Simulation summary

formula & case & theory & remark & result \\
\hline
Mo(110) (clean surface) & MoO2Cl2 adsorbed on a full inhibitor layer of benzotriazole (bound by benzotriazole → C6H5N3*; 2.0 per nm²), less one molecule per cell,, 1.54 nm² cell, gas at 10 Pa & transition-state theory on r²SCAN+rVV10 & not checked against measurements; with estimated vibrations & log10 of the equilibrium fractional coverage by the intact molecule, ignoring reactions (400 °C) 0.0 \\
amorphous HfO2 with 6.7 OH per nm² & CF3COOH adsorbed, 1.19 nm² cell, gas at 10 Pa & transition-state theory on ωB97M-V//r²SCAN+rVV10 & not checked against measurements; one patch of a glass that a learned potential made & log10 of the equilibrium fractional coverage by the intact molecule, ignoring reactions (250 °C) -3.2 \\
W(110) (clean surface) & tris(dimethylamino)silane adsorbed on a full inhibitor layer of aniline (bound by aniline → C6H6N* + ½ H2; 2.0 per nm²), 1.48 nm² cell, gas at 10 Pa & transition-state theory on optB88-vdW//r²SCAN+rVV10 & not checked against measurements; its electronic state is in doubt; with estimated vibrations & log10 of the equilibrium fractional coverage by the intact molecule, ignoring reactions (250 °C) -4.7 \\
methylated amorphous SiO2 (a model of SiOCH), with 2.8 Si-CH3 and 1.4 OH per nm² & SiHCl3 adsorbed, 1.45 nm² cell, gas at 10 Pa & transition-state theory on rev-vdW-DF2//r²SCAN+rVV10 & not checked against measurements; one patch of a glass that a learned potential made; the slab may have a lower form & log10 of the equilibrium fractional coverage by the intact molecule, ignoring reactions (250 °C) -8.3 \\